DFT-PBEsol predicts that the Au impurity on the (0001) surface of Ru (P63/mmc) (close-packed A step with fourfold microfacet, stepped (01-19) without reconstruction (A and B steps alternate, average terrace width 10.5 Å), substitutional Au_Ru in the step-edge row, 8.1 Å of step per Au) (remark: converged only to about 0.04 eV) has a work function change relative to the clean surface of 0.07 eV. PBEsol on HSE06 geometries gives antimony at a substitutional site adjacent to a nitrogen interstitial in diamond cubic Si (charge +1, spin 1/2, about Cs symmetry, nucleus: Si with 3 Si at 2.34 to 2.36 Å and 1 Sb at 2.66 Å, 5.89 Å from the atom with the most spin) (remark: sensitive to the k-mesh; the isotropic part lacks core polarization) a Si-29 contact hyperfine constant of -62.8 MHz and an anisotropic ²⁹Si hyperfine constant b (A∥ = a + 2b) of -10.6 MHz. r2SCAN ΔSCF predicts that carbon incorporated on the oxygen sublattice adjacent to a hydrogen interstitial in β-Ga2O3 (charge -1, on the O site with 3 Ga at 1.84 to 1.94 Å, atom: O with 4 Ga at 1.83 to 2.19 Å, 2.8 Å from the defect) (remark: such values missed their lab check) has a ΔEB(O 1s) relative to the same site in the perfect lattice of -0.90 eV, an O 1s binding energy minus its site-averaged value in the defect-free lattice of -0.80 eV, an initial-state contribution to the O 1s core-level shift relative to the same site in the perfect crystal of -0.86 eV and a final-state contribution to the O 1s core-level shift relative to the same site in the perfect crystal of -0.04 eV. HSE06 ΔSCF on r2SCAN geometries predicts that a vacancy of O next to interstitial H in monoclinic HfO2 (P21/c) (charge +1, on the O site with 3 Hf at 2.04 to 2.14 Å, atom: O with 4 Hf at 2.13 to 2.30 Å, 2.4 Å from the defect) (remark: such values missed their lab check; the H fills the vacancy) has a ΔEB(O 1s) relative to the same site in the perfect lattice of 0.46 eV and an O 1s binding energy minus its site-averaged value in the defect-free lattice of 0.72 eV. DFT-PBEsol predicts that Bi segregated at the Σ5 (310)[001] symmetric tilt grain boundary in fcc Au (one impurity atom per 0.54 nm²) (remark: the same calculation in r2SCAN missed its lab check) has a lowest segregation energy, referenced to a substitutional site in bulk Au (negative values favour segregation) of -1.03 eV. DFT-PBEsol gives randomly distributed H_C substitutional defects in WC (P-6m2) (11.8 defects per 100 lattice sites, i.e. 24% of the C sublattice) (remark: not fully relaxed) an rms displacement u_rms of atoms from their lattice sites of 0.27 angstrom and a largest principal strain against the perfect crystal at equal volume (in any cell, uncertain by up to 2 points) of 2.1 %. rev-vdW-DF2 gives the band of the rock of OH2 bonded to Al (3 modes per cell) on AlN(0001) with three OH and one H2O per four surface Al atoms (one adsorbate on each) (supercell cross-section 1.0 nm²) (remark: not checked against measurements; the slab has an unscreened polarization field) an IIR per cell (E ⊥ surface) of 16 km/mol. r2SCAN+rVV10 gives P21/c Hf0.5Zr0.5O2 with 12.5% of the cations replaced by Fe, charge-balanced by O vacancies at 3.12% site concentration (fully relaxed Hf14Zr14Fe4O62 supercell, one special quasi-random structure) a mean Born charge of iron of 3.68 e, a mean Born charge of hafnium of 5.19 e, a mean Born charge of zirconium of 5.24 e and a mean Born charge of oxygen of -2.59 e. HSE06 ΔSCF on r2SCAN geometries gives an O atom (of a hydroxyl; neighbours Ga at 1.90 Å (which has 4 O), Ga at 1.96 Å (4 O); H at 0.995 Å; 0.99 Å from the defect) at an O vacancy holding two H (charge +2; as one H on metal and a hydroxyl; the missing O was bonded to 2 In and 1 Ga; nearest metals Ga at 1.9 Å, In at 2.1 Å, In at 2.2 Å, Ga at 3.2 Å and Ga at 3.2 Å) in a-InGaZnO (In:Ga:Zn = 1:3:2) (remark: a learned potential made the glass; without the cell's charged background, about 0.2 eV higher per unit of positive charge) a ΔEB(O 1s) with respect to the pristine-film O average of 1.48 eV. optB88-vdW//rev-vdW-DF2 gives BH on Mo(110) with 23.2 preadsorbed B atoms per nm² (cell cross-section 1.12 nm^2) (remark: the same calculation in rev-vdW-DF2 missed its lab check on clean surfaces) a formation energy ΔEf with respect to gaseous BH3 and H2 of -1.87 eV and a change in adsorbate binding energy from the clean surface (positive = weakened, negative = strengthened) of -0.35 eV. rev-vdW-DF2//r2SCAN+rVV10 gives the reaction Sn* + SiF4(g) → [1 Si in Sn's place]* + SnF4(g) at a top Sn atom (originally bonded to 5 O) on bare r-SnO2(110) (r = rutile) (1.29 nm^2 surface supercell) (remark: not checked against measurements; sensitive to the slab's thickness) an energy of reaction for the conversion of 2.59 eV. DFT-PBEsol predicts that polar orthorhombic Hf0.5Zr0.5O2 with Ge substituting for 6.25% of the cations (biaxially strained (-3%) (001) film, single Hf15Zr15Ge2O64 SQS, coherent polarization reversal by exchange of the polar and nonpolar spacer layers) (remark: the same calculation in r2SCAN+rVV10 missed its lab check; real films switch at far lower fields) has an Ec,int from the path's maximum slope, forward direction of 12.7 MV/cm and a backward-switching intrinsic Ec, from the steepest gradient of the energy–polarization path of 12.5 MV/cm. ωB97M-V//r2SCAN+rVV10 with a CCSD(T) cluster correction gives the reaction N-H* + SiMe2(NMe2)2 → N-SiMe(NMe2)2* + CH4 (first ligand exchange) on β-Si3N4(0001) with 6.0 surface NH2 and 6.0 surface NH species per square nanometre (periodic surface cell, 1.50 nm²) (remark: not checked against measurements) a binding energy before reaction (negative if bound) of -0.64 eV, an energy of reaction between isolated reactants and isolated products of -1.21 eV, a reaction energy to the adsorbed product state, referenced to the separated reactants, before desorption of -1.44 eV and a desorption energy of the gaseous product of 0.23 eV. DFT (r2SCAN) predicts that a Ga atom (bonded to 4 O; 2.98 Å from the defect) at an O vacancy (charge +2; the missing O was bonded to 1 In, 1 Ga and 1 Zn; nearest metals Zn at 2.1 Å, In at 2.5 Å, Ga at 3.0 Å, Ga at 3.1 Å and Ga at 3.5 Å) in amorphous InGaZnO4 generated with a cooling rate of 270 K/ps (remark: such values missed their lab check; a learned potential made the glass) has a gallium-71 quadrupolar coupling C_Q of 15.2 MHz and an EFG asymmetry parameter η of 0.86. DFT-PBEsol predicts that the band of the Ge-H stretch of GeH bonded to three Ge (2 modes per cell) at the reacting site after the step SiH3CH3(g) → SiH2CH3* + H* (at two bonded surface atoms (bare Ge and bare Ge)) on otherwise hydrogen-covered germanium (110) face (supercell cross-section 1.4 nm²) (remark: the product may have lower forms) has an intensity-weighted mean harmonic frequency of 1975 cm-1. HSE06 on r2SCAN geometries gives an O atom (bonded to 2 In and 2 Zn; 3.16 Å from the defect) at an O vacancy (charge 0; the missing O was bonded to 3 In; nearest metals In at 1.8 Å, In at 1.9 Å, In at 2.3 Å, Zn at 3.1 Å and Zn at 3.2 Å) in amorphous ternary oxide containing indium and zinc in a mole ratio of 1 to 5 (remark: such values missed their lab check; a learned potential made the glass) an oxygen-17 quadrupolar coupling C_Q of -2.89 MHz.